Computed values

Al5Fe2La [Immm]
functional: r2SCAN
resistivity–mean free path product along the worst axis: 39.9 ×10⁻¹⁶ Ω m²

Ga4Ag2Ba3 [C2/m]
functional: r2SCAN
resistivity–mean free path product along the worst axis: 81.8 ×10⁻¹⁶ Ω m²